{"formula": "CsZnInP₂", "sg": "C2/m", "case": "(010) face, 8.3 Å slab", "xc": "r2SCAN+D3(BJ)-ATM", "calculated smallest valence-to-conduction band gap at the same k-point [eV]": 0.916}
{"formula": "BaRhO6I", "sg": "P312", "case": "(11-20) surface, 7.9 Å film", "xc": "DFT-HSE06", "calculated smallest valence-to-conduction band gap at the same k-point [eV]": 2.343}